{"formula": "Cu5In", "sg": "Cmmm", "case": "(100) surface, 3.8 Å film", "xc": "DFT-PBEsol", "surface energy σ [J/m^2]": 1.42}
{"formula": "Co2InSn2Pb", "sg": "Cmmm, No. 65", "xc": "r2SCAN+rVV10", "formation energy from the elements [eV per atom]": 0.14}
{"formula": "ZnSO4 (anhydrous zinc sulfate)", "sg": "Pnma, No. 62", "xc": "DFT-HSE06", "calculated largest spacing between adjacent energy levels near the Fermi level [eV]": 6.250, "calculated highest occupied to lowest unoccupied eigenvalue gap [eV]": 6.250}
{"formula": "RuAl8", "sg": "I4/mmm", "case": "(100) surface, 12.6 Å film", "xc": "DFT (LDA)", "work function Φ [eV]": 3.84}
{"formula": "Ti2Cr2C3N", "sg": "R-3m, No. 166", "case": "neutral titanium on the chromium site, 32 atoms/cell", "xc": "DFT (LDA)", "electronic density of states near the Fermi level (within about 0.4 eV) [states/eV per atom]": 0.497}
{"formula": "Sn2InSbTe5", "sg": "P21", "case": "Hg substituting for Sb, 1 in 4", "xc": "DFT-HSE06", "remark": "doubtful: it includes the strain energy of another functional's geometry", "ΔE_sub [eV]": 0.72}
{"formula": "PdAuIn2", "sg": "P4/mmm, No. 123", "xc": "PET-OMAD-S (machine-learned potential)", "volume per atom [A^3/atom]": 18.3}
{"formula": "BaPdO3", "sg": "P63mc", "case": "(10-10) surface, 19.6 Å film", "xc": "DFT (LDA)", "ionization potential (IP) [eV]": 3.66}
{"formula": "Ba2CdB2O6(100) surface", "sg": "C2/m, No. 12", "case": "8.5 Å thick film", "xc": "r2SCAN+D3(BJ)+SOC", "surface energy σ [J/m^2]": 0.96}
{"formula": "Cs5CuO2Te", "sg": "P4/mmm, No. 123", "case": "substitutional cadmium on the copper site, sublattice concentration 1/4", "xc": "DFT-HSE06", "remark": "doubtful: it includes the strain energy of another functional's geometry", "ΔE_sub [eV]": 1.45}
{"formula": "CaPd2Sn", "sg": "Pmmn, No. 59", "xc": "DFT-r2SCAN", "calculated energy gap [eV]": 0.00}
{"formula": "In2GaPSb2", "sg": "P3m1", "case": "neutral P-on-In antisite (next to 3 P and 1 Sb), 24-atom cell", "xc": "r2SCAN+D3(BJ)", "calculated highest occupied to lowest unoccupied eigenvalue gap [eV]": 0.000}
{"formula": "HfFe4Al", "sg": "F-43m, No. 216", "case": "substitutional zirconium on the hafnium site, sublattice concentration 1/4", "xc": "DFT-HSE06", "electronic density of states near the Fermi level (within about 0.4 eV) [states/eV per atom]": 0.619, "spin polarization ratio near the Fermi energy [%]": -40.13, "net spin magnetic moment per cell [Bohr magnetons]": 37.5, "maximum site-projected spin moment [Bohr magnetons]": 2.832}
{"formula": "NiAgCu2", "sg": "R-3m", "xc": "DFT-r2SCAN", "Debye temperature from elastic constants [K]": 335.4}
{"formula": "Zr5Ti3Cd4Au4", "sg": "Pm, No. 6", "xc": "DFT-r2SCAN", "density [g/cm^3]": 9.653, "mean nearest-neighbor separation [Å]": 2.860, "lattice parameter a [Å]": 6.430, "cell parameter along the b axis [Å]": 3.392, "unit cell dimension c [Å]": 14.49, "lattice angle β of the conventional cell [°]": 90.12}
{"formula": "HfFeRhIn", "sg": "F-43m", "case": "Si substituting for In, 1 in 8", "xc": "SevenNet-l3i5 (machine-learned potential)", "ΔE_sub [eV]": -0.94}
{"formula": "TbRh2Ge2", "sg": "I4/mmm", "xc": "DFT-PBEsol", "calculated energy gap [eV]": 0.00}
{"formula": "Mg5Ag2Zn", "sg": "Pbam, No. 55", "case": "substitutional nickel on the zinc site, sublattice concentration 1/4", "xc": "DFT-HSE06", "electronic density of states near the Fermi level (within about 0.4 eV) [states/eV per atom]": 0.266}
{"formula": "Ba2Ca2SbBiS", "sg": "I4mm, No. 107", "case": "substitutional selenium on the sulfur site, sublattice concentration 1/5", "xc": "DFT-PBEsol", "ΔE_sub [eV]": 0.81}
{"formula": "Hf4SSe7", "sg": "Pm", "case": "Ta substituting for Hf (site 3 of 4), 1 in 8", "xc": "r2SCAN+D3(BJ)", "remark": "doubtful", "calculated largest spacing between adjacent energy levels near the Fermi level [eV]": 0.227}
{"formula": "MgCd4S5", "sg": "I-4m2", "case": "(100) surface, 8.2 Å film", "xc": "DFT-r2SCAN", "surface energy σ [J/m^2]": 0.50}
{"formula": "Ba6Mg2In(110) surface", "sg": "Fmmm, No. 69", "case": "11.2 Å thick film", "xc": "vdW-DF3-opt1", "remark": "doubtful: it includes the strain energy of another functional's geometry", "surface energy σ [J/m^2]": 0.47}
{"formula": "WMoS3Se", "sg": "Pmc2_1, No. 26", "case": "substitutional chlorine on the sulfur site (site 3 of 3), sublattice concentration 1/12", "xc": "DFT-r2SCAN", "remark": "doubtful: it includes the strain energy of another functional's geometry", "ΔE_sub [eV]": 1.20}
{"formula": "HfZrS2Te2", "case": "substitutional antimony on the tellurium site in a sheet, 12.5% Sb-doped", "xc": "r2SCAN+rVV10", "remark": "doubtful", "net spin magnetic moment per cell [Bohr magnetons]": 0.333, "maximum site-projected spin moment [Bohr magnetons]": 0.059}